First-principles data

r2SCAN meta-GGA predicts that H_i near the m-HfO2(001)/a-SiO2 interface (amorphous SiO2 layer, 0.2 Å away from interface 2, bonded to 1 oxygen when the charge is +2, and to 1 hafnium and 1 silicon when it is -1) (remark: one site in one model; shallow levels aren't counted) has a stable charge with the Fermi level at the VBM of monoclinic HfO2 of 1 e and a stable charge with the Fermi level at the CBM of monoclinic HfO2 of -1 e.